Compound	Space group	Case	Theory	Remark	Result
ClTeTl3	C2/m, monoclinic	-	r2SCAN+SOC	-	calculated smallest direct gap 0.871 eV
Sb2V	I4/mcm, tetragonal	biaxially strained by -2% in the (110) plane	r2SCAN meta-GGA	-	lowest optical phonon at the zone centre (negative if imaginary) 115.2 cm⁻¹
Al4Cu5Ta	P4/mmm, tetragonal	in the TaRu5Al4 lattice	DFT (PBEsol)	-	mean distance to the nearest neighbour 2.575 Å; mean distance from the Cu site to its first shell of neighbours 2.769 Å
NiSiTa	F-43m, cubic	-	DFT (PBEsol)	-	elastic constant C44 80.96 GPa; Drude plasma energy (mean over directions) 4.716 eV; resistivity times mean free path, ρλ (mean over directions) 9.228 10⁻¹⁶ Ω m²; Poisson's ratio (Hill average) 0.327; longitudinal speed of sound in a polycrystal 5.535 km/s; transverse speed of sound in a polycrystal 2.807 km/s
Cl2INa	P6_3/mmc, hexagonal	-	r2SCAN meta-GGA	-	static dielectric constant 7.2
IrN2	P21/c	-	HSE06 hybrid DFT	-	calculated smallest direct gap 1.843 eV
Ca2CuGaRh	Imm2, orthorhombic	-	HSE06 hybrid DFT	-	density of states within about 0.2 eV of the Fermi level 0.364 states/eV per atom
Ag3Cu	I4/mmm, tetragonal	-	DFT (PBEsol)	-	density of states within about 0.2 eV of the Fermi level 0.278 states/eV per atom; mean Fermi velocity 12.46 10⁵ m/s; shear modulus (Hill average) 33.06 GPa; Young's modulus (Hill average) 91.32 GPa; elastic constant C11 146.2 GPa; elastic constant C12 123.8 GPa
ScTlZr4	Cmmm, orthorhombic	-	N12	-	formation energy -0.08 eV per atom
In2Ga2N3As	Pmm2	+1.2% biaxial strain in the (010) plane	GFN1-xTB (tight binding)	without LO-TO splitting	highest zone-center phonon frequency 431 cm⁻¹
L12 TiPd3	Pm-3m	-	r2SCAN meta-GGA	-	mean Fermi velocity 2.264 10⁵ m/s
HfSi	Cmcm, orthorhombic	-	r2SCAN meta-GGA	-	lowest optical phonon at the zone centre (negative if imaginary) 117.9 cm⁻¹